low-density a-InGaZnO₄ (5.53 g/cm³) with interstitial H, simulation cell of 168 atoms, sample ID 4 by HSE06 + transition-state theory with r2SCAN prefactors (remark: a learned potential made the glass; the activation energy is too high, to judge by measurements; corrected for the glass's own relaxation) → log10 of the defect diffusivity in cm²/s, charge +1, 100 °C -19.3